Q: What does r²SCAN give for a Zn atom (neighbours O at 1.92, 1.97 and 2.00 Å; H at 1.65 Å; nearest metal Zn at 2.78 Å; 1.65 Å from the defect) at an O vacancy holding two H (charge 0; as two H on metals; the missing O was bonded to 1 Ga and 2 Zn; nearest metals Ga at 1.8 Å, Zn at 2.0 Å, Zn at 2.8 Å, In at 2.9 Å and Ga at 3.7 Å) in a-InGaZnO4 at a low density of 4.75 g/cm³ (remark: not checked against measurements; a learned potential made the glass; with the core hole its sign may differ)?
A: The initial-state Zn 1s binding-energy shift (relative to its element's mean in the defect-free film) is 0.43 eV and the initial-state Zn 1s binding-energy shift (relative to the same atom without the defect) is 0.59 eV.

Q: What does r²SCAN give for a Zn atom (neighbours O at 1.97, 2.04, 2.05, 2.13 and 2.36 Å; nearest metal Zn at 2.69 Å) in amorphous 1:1:4 indium-gallium-zinc oxide (melt-quench model no. 4, without defects) (remark: not checked against measurements; a learned potential made the glass)?
A: The initial-state Zn 1s binding-energy shift (relative to its element's mean in the defect-free film) is 0.39 eV.

Task: estimate the r²SCAN result for a Zn atom (neighbours O at 1.89, 1.95, 1.97 and 2.02 Å; nearest metal In at 2.99 Å) in amorphous 2:1:1 indium-gallium-zinc oxide (melt-quench model no. 5, without defects) (remark: not checked against measurements; a learned potential made the glass).
Answer: initial-state Zn 1s binding-energy shift (relative to its element's mean in the defect-free film) 0.19 eV

Task: estimate the r²SCAN result for a Zn atom (bonded to 4 O; 3.97 Å from the defect) at interstitial H (charge +1; as a hydroxyl; nearest metals Zn at 2.4 Å, Zn at 2.6 Å, In at 2.6 Å, In at 2.8 Å and In at 3.0 Å) in amorphous In-Zn-O with In:Zn = 1:1 (remark: not checked against measurements; a learned potential made the glass; without the cell's charged background, about 0.2 eV higher per unit of positive charge; with the core hole its sign may differ).
Answer: initial-state Zn 1s binding-energy shift (relative to its element's mean in the defect-free film) 0.10 eV and initial-state Zn 1s binding-energy shift (relative to the same atom without the defect) -0.05 eV

Q: What does r²SCAN give for a Zn atom (bonded to 3 O; to 4 O without the defect; 3.59 Å from the defect) at an O vacancy holding two H (charge +2; as one H on metal and a hydroxyl; the missing O was bonded to 2 In and 1 Ga; nearest metals Ga at 1.9 Å, In at 2.1 Å, In at 2.2 Å, Ga at 3.2 Å and Ga at 3.2 Å) in amorphous 1:3:2 indium-gallium-zinc oxide (remark: not checked against measurements; a learned potential made the glass; without the cell's charged background, about 0.2 eV higher per unit of positive charge; with the core hole its sign may differ)?
A: The initial-state Zn 1s binding-energy shift (relative to its element's mean in the defect-free film) is 0.96 eV and the initial-state Zn 1s binding-energy shift (relative to the same atom without the defect) is 0.80 eV.

Task: estimate the r²SCAN result for a Zn atom (bonded to 4 O; 3.93 Å from the defect) at an O vacancy (charge 0; the missing O was bonded to 1 In, 1 Ga and 2 Zn; nearest metals Ga at 1.7 Å, Zn at 1.7 Å, In at 1.8 Å, Zn at 2.3 Å and In at 3.4 Å) in amorphous 1:1:2 indium-gallium-zinc oxide (remark: not checked against measurements; a learned potential made the glass; with the core hole its sign may differ).
Answer: initial-state Zn 1s binding-energy shift (relative to its element's mean in the defect-free film) -0.38 eV and initial-state Zn 1s binding-energy shift (relative to the same atom without the defect) -0.07 eV

Q: What does r²SCAN give for a Zn atom (neighbours O at 1.85, 1.90 and 1.93 Å; nearest metal Ga at 3.18 Å; 2.32 Å from the defect) at an O vacancy (charge +2; the missing O was bonded to 1 In and 2 Zn; nearest metals In at 2.1 Å, Zn at 2.3 Å, Zn at 3.0 Å, Ga at 3.3 Å and Zn at 3.4 Å) in amorphous 1:3:6 indium-gallium-zinc oxide (remark: not checked against measurements; a learned potential made the glass; without the cell's charged background, about 0.2 eV higher per unit of positive charge; with the core hole its sign may differ)?
A: The initial-state Zn 1s binding-energy shift (relative to its element's mean in the defect-free film) is 0.71 eV and the initial-state Zn 1s binding-energy shift (relative to the same atom without the defect) is 1.14 eV.

Task: estimate the r²SCAN result for a Zn atom (bonded to 4 O; 3.63 Å from the defect) at interstitial H (charge -1; as a hydroxyl; nearest metals Zn at 2.2 Å, Zn at 2.4 Å, Zn at 2.4 Å, Zn at 2.4 Å and Zn at 2.4 Å) in amorphous In-Zn-O with In:Zn = 1:3 (remark: not checked against measurements; a learned potential made the glass; it may ionize in a larger cell; metals trap two of the electrons, and in HSE06 such forms are almost never as stable as charge +1; without the cell's charged background, about 0.2 eV higher per unit of positive charge; with the core hole its sign may differ).
Answer: initial-state Zn 1s binding-energy shift (relative to its element's mean in the defect-free film) -0.13 eV and initial-state Zn 1s binding-energy shift (relative to the same atom without the defect) 0.25 eV

Q: What does r²SCAN give for a Zn atom (bonded to 4 O; 3.66 Å from the defect) at interstitial H (charge +1; as a hydroxyl; nearest metals In at 2.3 Å, In at 2.5 Å, In at 2.6 Å, Ga at 2.6 Å and In at 3.2 Å) in amorphous 5:1:3 indium-gallium-zinc oxide (remark: not checked against measurements; a learned potential made the glass; without the cell's charged background, about 0.2 eV higher per unit of positive charge; with the core hole its sign may differ)?
A: The initial-state Zn 1s binding-energy shift (relative to its element's mean in the defect-free film) is -0.03 eV and the initial-state Zn 1s binding-energy shift (relative to the same atom without the defect) is 0.00 eV.

Q: What does r²SCAN give for a Zn atom (bonded to 4 O; 3.03 Å from the defect) at an O vacancy (charge +2; the missing O was bonded to 1 In, 1 Ga and 2 Zn; nearest metals Ga at 1.9 Å, In at 2.4 Å, Zn at 2.4 Å, Zn at 2.9 Å and Zn at 3.0 Å) in amorphous 3:1:2 indium-gallium-zinc oxide (remark: not checked against measurements; a learned potential made the glass; includes a lasting rearrangement of the glass; without the cell's charged background, about 0.2 eV higher per unit of positive charge; with the core hole its sign may differ)?
A: The initial-state Zn 1s binding-energy shift (relative to its element's mean in the defect-free film) is 0.04 eV and the initial-state Zn 1s binding-energy shift (relative to the same atom without the defect) is 0.23 eV.

Task: estimate the r²SCAN result for a Zn atom (bonded to 5 O; 2.91 Å from the defect) at an O vacancy holding two H (charge +2; as one H on metal and a hydroxyl; the missing O was bonded to 3 Ga; nearest metals Ga at 1.6 Å, Ga at 2.0 Å, Ga at 2.3 Å, Zn at 3.1 Å and Ga at 3.2 Å) in amorphous Ga-Zn-O with Ga:Zn = 2:1 (remark: not checked against measurements; a learned potential made the glass; without the cell's charged background, about 0.2 eV higher per unit of positive charge; with the core hole its sign may differ).
Answer: initial-state Zn 1s binding-energy shift (relative to its element's mean in the defect-free film) -0.12 eV and initial-state Zn 1s binding-energy shift (relative to the same atom without the defect) 0.04 eV

Q: What does r²SCAN give for a Zn atom (bonded to 4 O; 3.73 Å from the defect) at an O vacancy (charge +2; the missing O was bonded to 1 Ga and 3 Zn; nearest metals Zn at 2.3 Å, Zn at 2.4 Å, Ga at 2.7 Å, Zn at 2.7 Å and Zn at 3.2 Å) in amorphous Ga-Zn-O with Ga:Zn = 1:5 (remark: not checked against measurements; a learned potential made the glass; without the cell's charged background, about 0.2 eV higher per unit of positive charge; with the core hole its sign may differ)?
A: The initial-state Zn 1s binding-energy shift (relative to its element's mean in the defect-free film) is 0.35 eV and the initial-state Zn 1s binding-energy shift (relative to the same atom without the defect) is 0.24 eV.

Q: What does r²SCAN give for a Zn atom (bonded to 4 O; 2.42 Å from the defect) at interstitial H (charge -1; as a hydroxyl; nearest metals Zn at 2.4 Å, Zn at 2.5 Å, In at 2.5 Å, Zn at 2.5 Å and In at 2.9 Å) in amorphous 5:1:6 indium-gallium-zinc oxide (remark: not checked against measurements; a learned potential made the glass; metals trap two of the electrons, and in HSE06 such forms are almost never as stable as charge +1; includes a lasting rearrangement of the glass; without the cell's charged background, about 0.2 eV higher per unit of positive charge; with the core hole its sign may differ)?
A: The initial-state Zn 1s binding-energy shift (relative to its element's mean in the defect-free film) is 0.21 eV and the initial-state Zn 1s binding-energy shift (relative to the same atom without the defect) is 0.07 eV.

Q: What does r²SCAN give for a Zn atom (neighbours O at 1.93, 1.99, 2.05 and 2.08 Å; nearest metal Ga at 2.88 Å; 2.45 Å from the defect) at interstitial H (charge +1; as a hydroxyl; nearest metals Ga at 2.4 Å, Ga at 2.4 Å, Zn at 2.4 Å, Ga at 2.7 Å and Zn at 2.8 Å) in amorphous 1:2:1 indium-gallium-zinc oxide (remark: not checked against measurements; a learned potential made the glass; without the cell's charged background, about 0.2 eV higher per unit of positive charge; with the core hole its sign may differ)?
A: The initial-state Zn 1s binding-energy shift (relative to its element's mean in the defect-free film) is 0.23 eV and the initial-state Zn 1s binding-energy shift (relative to the same atom without the defect) is 0.35 eV.